Crystal & Space group & Case & Theory & Remark & Result \\
\hline
2H-tungsten diselenide & - & Ta-Cl pair (Ta$_\text{W}$–Cl$_\text{Se}$), 2H polytype, at the measured lattice, charge 0, Cs symmetry, atom: the defect's Cl, with 2 W and 1 Ta as neighbours & PBEsol & - & highest local vibrational mode (LVM) frequency with only this atom allowed to move 282 cm⁻¹ \\
wurtzite ZnO & P63mc & N on O's site next to Si on Zn's site, charge +1, Cs symmetry, atom: the defect's Si, with 3 O and 1 N as neighbours & r2SCAN & - & highest local vibrational mode (LVM) frequency with only this atom allowed to move 634 cm⁻¹; single-atom vibrational frequency along the axis of intermediate stiffness with all other atoms frozen 573 cm⁻¹; single-atom vibrational frequency in the softest direction with all other atoms frozen 568 cm⁻¹ \\
carbon (C) & Fd$\bar{3}$m & O-O pair (O$_\text{C}$–O$_\text{C}$), charge -2, C2h symmetry, atom: the other of the defect's two O, with 2 C as neighbours & HSE06 at r2SCAN's lattice & - & highest local vibrational mode (LVM) frequency with only this atom allowed to move 1011 cm⁻¹ \\
wurtzite aluminum nitride & - & Ti-C pair (Ti$_\text{Al}$–C$_\text{N}$), charge 0, C3v symmetry, atom: the defect's C, with 1 Ti and 3 Al as neighbours & r2SCAN & - & highest local vibrational mode (LVM) frequency with only this atom allowed to move 765 cm⁻¹; single-atom vibrational frequency along the axis of intermediate stiffness with all other atoms frozen 704 cm⁻¹; single-atom vibrational frequency in the softest direction with all other atoms frozen 703 cm⁻¹ \\
zincblende boron nitride & - & vacancy-C pair (V$_\text{B}$–C$_\text{N}$), charge 0, C3v symmetry, atom: the defect's C, with 3 B as neighbours & HSE06 at r2SCAN's lattice & - & highest local vibrational mode (LVM) frequency with only this atom allowed to move 980 cm⁻¹ \\
4H-silicon carbide & - & S-B pair (S$_\text{C}$–B$_\text{C}$), 4H polytype, charge 0, C1 but nearly Cs symmetry, atom: the defect's B, with 4 Si as neighbours & PBEsol at r2SCAN's lattice & - & highest local vibrational mode (LVM) frequency with only this atom allowed to move 845 cm⁻¹ \\
alpha-Al2O3 & R-3c & C on O's site next to N on O's site, charge +1, C1 symmetry, atom: the defect's C, with 1 N, 3 Al and 1 O as neighbours & r2SCAN & the ground state's spin is unsure & highest local vibrational mode (LVM) frequency with only this atom allowed to move 963 cm⁻¹; single-atom vibrational frequency along the axis of intermediate stiffness with all other atoms frozen 651 cm⁻¹; single-atom vibrational frequency in the softest direction with all other atoms frozen 526 cm⁻¹ \\
zincblende gallium(III) arsenide & - & O-N pair (O$_\text{As}$–N$_\text{As}$), charge +1, Cs symmetry, atom: the defect's O, with 3 Ga as neighbours & r2SCAN & - & highest local vibrational mode (LVM) frequency with only this atom allowed to move 395 cm⁻¹; single-atom vibrational frequency along the axis of intermediate stiffness with all other atoms frozen 387 cm⁻¹; single-atom vibrational frequency in the softest direction with all other atoms frozen 252 cm⁻¹ \\
wurtzite gallium(III) nitride & - & Zn-F pair (Zn$_\text{Ga}$–F$_\text{N}$), charge +1, Cs symmetry, atom: the defect's F, with 3 Ga and 1 Zn as neighbours & RPBE at r2SCAN's lattice & - & highest local vibrational mode (LVM) frequency with only this atom allowed to move 275 cm⁻¹ \\
wurtzite beryllia & P6$_3$mc & H-vacancy pair (H$_\text{i}$–V$_\text{O}$), charge +1, C3v symmetry, atom: the defect's H, with 4 Be as neighbours & r2SCAN & the H fills the vacancy & highest local vibrational mode (LVM) frequency with only this atom allowed to move 1087 cm⁻¹; single-atom vibrational frequency along the axis of intermediate stiffness with all other atoms frozen 1086 cm⁻¹; single-atom vibrational frequency in the softest direction with all other atoms frozen 1043 cm⁻¹ \\
hafnia (HfO$_2$) & Pca2$_1$ & H-Y pair (H$_\text{i}$–Y$_\text{Hf}$), charge +1, C1 symmetry, atom: the defect's H, with 1 O and 2 Hf as neighbours & r2SCAN & - & highest local vibrational mode (LVM) frequency with only this atom allowed to move 3505 cm⁻¹; single-atom vibrational frequency along the axis of intermediate stiffness with all other atoms frozen 943 cm⁻¹; single-atom vibrational frequency in the softest direction with all other atoms frozen 702 cm⁻¹ \\
2H-molybdenum disulphide & - & H-vacancy pair (H$_\text{i}$–V$_\text{S}$), 2H polytype, at the measured lattice, charge +1, C3v symmetry, atom: the defect's H, with 3 Mo as neighbours & r2SCAN & - & highest local vibrational mode (LVM) frequency with only this atom allowed to move 1053 cm⁻¹; single-atom vibrational frequency along the axis of intermediate stiffness with all other atoms frozen 779 cm⁻¹; single-atom vibrational frequency in the softest direction with all other atoms frozen 771 cm⁻¹ \\
CuAu-I ordered InGaAs$_2$ & - & Be replacing Ga, In and Ga in alternate (001) planes (the real alloy is mostly random), charge -1, D2d symmetry, atom: the defect's Be, with 4 As as neighbours & r2SCAN & - & highest local vibrational mode (LVM) frequency with only this atom allowed to move 415 cm⁻¹; single-atom vibrational frequency along the axis of intermediate stiffness with all other atoms frozen 414 cm⁻¹; single-atom vibrational frequency in the softest direction with all other atoms frozen 410 cm⁻¹ \\
monoclinic zirconium dioxide & P2$_1$/c & N-Ca pair (N$_\text{O}$–Ca$_\text{Zr}$), charge +1, at a 3-fold site of O, C1 symmetry, atom: the defect's N, with 1 O, 2 Zr and 1 Ca as neighbours & r2SCAN & - & highest local vibrational mode (LVM) frequency with only this atom allowed to move 1062 cm⁻¹; single-atom vibrational frequency along the axis of intermediate stiffness with all other atoms frozen 376 cm⁻¹; single-atom vibrational frequency in the softest direction with all other atoms frozen 343 cm⁻¹ \\
cubic scandia & Ia$\bar{3}$ & vacancy-N pair (V$_\text{Sc}$–N$_\text{O}$), charge 0, C1 symmetry, atom: the defect's N, with 1 O and 2 Sc as neighbours & r2SCAN & - & highest local vibrational mode (LVM) frequency with only this atom allowed to move 1071 cm⁻¹; single-atom vibrational frequency along the axis of intermediate stiffness with all other atoms frozen 252 cm⁻¹; single-atom vibrational frequency in the softest direction with all other atoms frozen 197 cm⁻¹ \\
c-silicon & - & S-Bi pair (S$_\text{Si}$–Bi$_\text{Si}$), charge 0, Cs but nearly C3v symmetry, atom: the defect's S, with 3 Si as neighbours & RPBE at r2SCAN's lattice & - & largest wavenumber from the one-atom partial Hessian (rest of the 64-site supercell frozen, one k-point) 277 cm⁻¹ \\
rutile GeO2 & P42/mnm & Si on Ge's site next to a vacancy of O, charge 0, C2v symmetry, atom: the defect's Si, with 5 O as neighbours & r2SCAN & - & highest local vibrational mode (LVM) frequency with only this atom allowed to move 582 cm⁻¹; single-atom vibrational frequency along the axis of intermediate stiffness with all other atoms frozen 542 cm⁻¹; single-atom vibrational frequency in the softest direction with all other atoms frozen 500 cm⁻¹ \\
A-type lanthana & - & vacancy-Al pair (V$_\text{La}$–Al$_\text{La}$), charge -3, C1 but nearly Cs symmetry, atom: the defect's Al, with 4 O and 1 La as neighbours & r2SCAN & - & highest local vibrational mode (LVM) frequency with only this atom allowed to move 531 cm⁻¹; single-atom vibrational frequency along the axis of intermediate stiffness with all other atoms frozen 480 cm⁻¹; single-atom vibrational frequency in the softest direction with all other atoms frozen 440 cm⁻¹ \\
c-indium(III) oxide & - & Si-F pair (Si$_\text{In}$–F$_\text{O}$), charge +2, C1 symmetry, atom: the defect's Si, with 4 O as neighbours & r2SCAN & - & highest local vibrational mode (LVM) frequency with only this atom allowed to move 595 cm⁻¹; single-atom vibrational frequency along the axis of intermediate stiffness with all other atoms frozen 578 cm⁻¹; single-atom vibrational frequency in the softest direction with all other atoms frozen 506 cm⁻¹ \\